{"formula": "tungsten mononitride (WN)", "sg": "Pm3̄m", "case": "Cᵢ diffusion, on the way C takes a site of N and pushes that atom out, at the highest saddle for diffusion in three dimensions, C next to 1 N", "xc": "r2SCAN", "lower C vibrational frequency ħω normal to the jump path in a rigid host lattice [meV]": 89, "higher vibrational energy ħω of C perpendicular to the migration path (host atoms fixed) [meV]": 142}
{"formula": "Ni₂Al₃", "sg": "P3̄m1", "case": "Cᵢ, metastable site, C coordinated by 5 Al, Ni host atoms relaxed off their lattice sites, 0.71 Å from nearest ideal Ni site", "xc": "r2SCAN", "smallest ħω of the three localized C modes in a rigid host lattice [meV]": 31, "C LVM energy (middle of 3 modes, fixed host) [meV]": 47, "vibrational quantum hν of C in a rigid host (stiffest of three modes) [meV]": 66}
{"formula": "tantalum nitride (TaN)", "sg": "P6̄2m", "case": "Cᵢ, another low site, C takes a site of N and pushes that atom out, C next to 5 Ta, host N displaced off the lattice sites, 0.02 Å from the nearest ideal N site, displaced host atom 3.9 Å away", "xc": "r2SCAN", "smallest ħω of the three localized C modes in a rigid host lattice [meV]": 86, "C LVM energy (middle of 3 modes, fixed host) [meV]": 86, "vibrational quantum hν of C in a rigid host (stiffest of three modes) [meV]": 93}
{"formula": "titanium nitride (TiN)", "sg": "Fm3̄m", "case": "Cᵢ, secondary low-energy C kick-out site at N, 1-fold N coordination, off-site N relaxation, 0.44 Å from nearest ideal N site", "xc": "r2SCAN", "smallest ħω of the three localized C modes in a rigid host lattice [meV]": 64, "C LVM energy (middle of 3 modes, fixed host) [meV]": 73, "vibrational quantum hν of C in a rigid host (stiffest of three modes) [meV]": 138}
{"formula": "CoTi", "sg": "Pm3̄m", "case": "C bound to the Co vacancy, C adjacent to 2 Co and 4 Ti", "xc": "r2SCAN", "remark": "run without spin, though r2SCAN and PBEsol would make the crystal ferromagnetic", "smallest ħω of the three localized C modes in a rigid host lattice [meV]": 75, "C LVM energy (middle of 3 modes, fixed host) [meV]": 76, "vibrational quantum hν of C in a rigid host (stiffest of three modes) [meV]": 87}